Within HSE06 hybrid DFT, orthorhombic Ag3Sr [#62] is found to have a cell volume per atom of 24 Å^3/atom.

orthorhombic Co5RuW2 [#38] (uniaxially strained by +3% along [010], zero transverse strain) was studied in DFT (PBEsol), where its D(E) averaged from about 0.2 eV below to about 0.2 eV above E_F equals 0.933 states/eV per atom, its strain energy E_s equals 16.12 meV per atom and its uniaxial stress (+ tensile, − compressive) equals 14.15 GPa.

tetragonal lead iron tantalate [#123] was studied in DFT (PBEsol) (remark: not the ground state; doubtful), where its E_form equals -1.8 eV per atom.

Within HSE06+D3(BJ), triclinic C46H54Si2 [#2] (at p = 2 GPa) is found to have a lowest zone-centre optic mode frequency (negative when imaginary) of 35.66 1/cm.